r2SCAN+rVV10 gives Hf₀.₅Zr₀.₅O₂ (polar orthorhombic, No. 29) doped with Mg and W on 3.12% and 3.12% of the cation sites respectively (stress-free, one quasi-random Hf15Zr15MgWO64 cell, single domain, axis 1 the long one and 3 along the polarization as counted from fluorite) a clamped-ion piezoelectric constant e33 of 0.63 C/m², an internal-strain part of the piezoelectric constant e33 of -2.23 C/m² and a clamped-ion elastic constant C33 of 440 GPa.
LAK predicts that an extra O atom at an interstitial site in a stack of monoclinic HfO₂(010) between W(110) electrodes (2.5 Å inside the electrode from interface 1, 9.4×10¹³ per cm²) (remark: one site in one model) has a Bader charge of the O atom of -1.35 e.
DFT-r2SCAN gives interstitial chlorine (Clᵢ) diffusion in titanium trialuminide in I4/mmm (at the highest saddle for diffusion in three dimensions, Cl next to 3 Al and 2 Ti, host Al displaced off the lattice sites) a Bader charge of Cl of -1.40 e and a Bader volume of Cl of 18.2 Å³.
a collision-limit estimate on ωB97M-V//PBE0-D3(BJ) gives the gas-phase reaction In(acac)3 → In(acac)2 + acac (acac: acetylacetonato) (remark: not checked against measurements) a log10 of an upper bound on the high-pressure rate constant in s⁻¹ (200 °C) of -19.5, a log10 of an upper bound on the high-pressure rate constant in s⁻¹ (300 °C) of -12.3 and a log10 of an upper bound on the high-pressure rate constant in s⁻¹ (400 °C) of -7.2.